1. strontium molybdenum oxide (Sr3MoO6) (R-3), K_Sr defect, 1 in every 12 substituted: r2SCAN+D3(BJ)-ATM (remark: doubtful: it includes the strain energy of another functional's geometry) substitution energy 4.6 eV
2. triclinic NbS3, Mo_Nb defect (site 1 of 2), 1 in every 8 substituted: rVV10 substitution energy 1.8 eV